[r2SCAN-D4//ωB97X-D3(BJ)] gas-phase ion-pair formation e⁻ + Ta(NtBu)Cl → TaCl⁻ + NtBu⁺ (rearranged) + e⁻ (remark: not checked against measurements; includes a large, rough spin-orbit shift): thermochemical threshold E_th(0 K) = 10.74 eV
[CCSD(T)//ωB97X-D3(BJ)] gas-phase dissociative ionization e⁻ + BCl3(NCMe) → BCl3 + MeCN⁺ + 2 e⁻, NCMe: acetonitrile (remark: not checked against measurements): thermochemical threshold E_th(0 K) = 12.45 eV
[PBE0-D3(BJ)//ωB97X-D3(BJ)] gas-phase electron-impact dissociative ionization BCl₂(O₂CH) + e⁻ → Cl⁺ + BCl(O₂CH) + 2e⁻ (remark: not checked against measurements): thermochemical threshold E_th(0 K) = 17.24 eV
[ωB97M-V//ωB97X-D3(BJ)] gas-phase ion-pair formation e⁻ + SnH(OMe)2 → Sn(OMe)2⁺ (rearranged) + H⁻ + e⁻ (remark: not checked against measurements): thermochemical threshold E_th(0 K) = 8.50 eV
[ωB97M-V//ωB97X-D3(BJ)] gas-phase NbCl₅⁺ production via e⁻ + NbCl₅(PH₃) → NbCl₅⁺ + PH₃ + 2e⁻ (remark: not checked against measurements): thermochemical threshold E_th(0 K) = 10.74 eV
[CCSD(T)//ωB97X-D3(BJ)] electron-impact fragmentation of TaF₂Cl₂ gas into the cation TaFCl₂⁺ and the atomic anion F⁻ (remark: not checked against measurements): thermochemical threshold E_th(0 K) = 10.22 eV
[r2SCAN-D4//ωB97X-D3(BJ)] electron-impact fragmentation of WH₂ gas into the cation WH⁺ and the atomic anion H⁻ (remark: not checked against measurements): thermochemical threshold E_th(0 K) = 10.36 eV
[PBE0-D3(BJ)//ωB97X-D3(BJ)] reaction MoFCl₄(g) + e⁻ → MoCl₄(g) + F⁻(g) (remark: not checked against measurements): thermochemical threshold E_th(0 K) = 0.01 eV
[PBE0-D3(BJ)//ωB97X-D3(BJ)] gas-phase dissociative electron attachment e⁻ + GeCl3(acac) → GeCl2(acac)⁻ (rearranged) + Cl, acac: acetylacetonato (remark: not checked against measurements): thermochemical threshold E_th(0 K) = 0.15 eV
[r2SCAN-D4//ωB97X-D3(BJ)] the gas-phase dissociative electron attachment e⁻ + ZrClBr3 → ZrClBr2⁻ + Br (remark: not checked against measurements; a ground state's spin is unsure): thermochemical threshold E_th(0 K) = 2.85 eV
[CCSD(T)//ωB97X-D3(BJ)] gas-phase dissociative ionization e⁻ + MoO2MeCl → MoO2Me + Cl⁺ + 2 e⁻ (remark: not checked against measurements; some of this molecule's thresholds have a large triples correction): thermochemical threshold E_th(0 K) = 17.45 eV
[r2SCAN-D4//ωB97X-D3(BJ)] the gas-phase ion-pair formation e⁻ + Nb(NtBu)(NEt2)2 → Nb(NtBu)(NEt2)⁻ + NEt2⁺ (rearranged) + e⁻ (remark: not checked against measurements; a ground state's spin is unsure): thermochemical threshold E_th(0 K) = 8.33 eV
[B2GP-PLYP-D3(BJ)//ωB97X-D3(BJ)] reaction AlF₃(g) + e⁻ → AlF₂⁻(g) + F(g) (remark: not checked against measurements): thermochemical threshold E_th(0 K) = 4.70 eV
[B2GP-PLYP-D3(BJ)//ωB97X-D3(BJ)] gas-phase Mg(OH)⁺ production via e⁻ + Mg(OH)₂ → Mg(OH)⁺ + OH + 2e⁻ (remark: not checked against measurements): thermochemical threshold E_th(0 K) = 12.09 eV
[PBE0-D3(BJ)//ωB97X-D3(BJ)] the gas-phase dissociative electron attachment e⁻ + HNMe2 → NHMe + CH3⁻, parent molecule: dimethylamine (remark: not checked against measurements): thermochemical threshold E_th(0 K) = 3.40 eV
[PBE0-D3(BJ)//ωB97X-D3(BJ)] the gas-phase dissociative ionization e⁻ + GaCl3(AsH3) → GaCl2(AsH3) + Cl⁺ + 2 e⁻ (remark: not checked against measurements): thermochemical threshold E_th(0 K) = 17.22 eV
[B2GP-PLYP-D3(BJ)//ωB97X-D3(BJ)] gas-phase dissociative electron attachment e⁻ + GaMe(OMe) → Ga(OMe) + CH3⁻ (remark: not checked against measurements): thermochemical threshold E_th(0 K) = 0.91 eV
[PBE0-D3(BJ)//ωB97X-D3(BJ)] the gas-phase ion-pair formation e⁻ + Mg(CF3)2 → Mg(CF3)⁺ + CF3⁻ + e⁻ (remark: not checked against measurements): thermochemical threshold E_th(0 K) = 8.58 eV
[ωB97M-V//ωB97X-D3(BJ)] the gas-phase dissociative electron attachment e⁻ + Hf(SH)4 → Hf(SH)3⁻ (rearranged) + SH (remark: not checked against measurements): thermochemical threshold E_th(0 K) = 0.59 eV
[r2SCAN-D4//ωB97X-D3(BJ)] the gas-phase dissociative ionization e⁻ + AcOH → CH3CO + OH⁺ + 2 e⁻, parent molecule: acetic acid: thermochemical threshold E_th(0 K) = 17.52 eV
[ωB97M-V//ωB97X-D3(BJ)] gas-phase dissociative electron attachment e⁻ + NiF(acac) → NiF + acac⁻, acac: acetylacetonato (remark: not checked against measurements): thermochemical threshold E_th(0 K) = 1.48 eV
[B2GP-PLYP-D3(BJ)//ωB97X-D3(BJ)] gas-phase dissociative ionization e⁻ + Mo(cod)(CO) → Mo(CO)⁺ + cod + 2 e⁻, cod: 1,5-cyclooctadiene (remark: not checked against measurements): thermochemical threshold E_th(0 K) = 9.62 eV
[B2GP-PLYP-D3(BJ)//ωB97X-D3(BJ)] dissociative ionization of gas-phase SbFBr by electron impact to give SbF⁺ + Br + 2e⁻ (remark: not checked against measurements): thermochemical threshold E_th(0 K) = 11.34 eV
[PBE0-D3(BJ)//ωB97X-D3(BJ)] electron-impact ion-pair formation from gas-phase GaH₃(C₂H₄) producing GaH₃⁻ and C₂H₄⁺ (remark: not checked against measurements): thermochemical threshold E_th(0 K) = 10.24 eV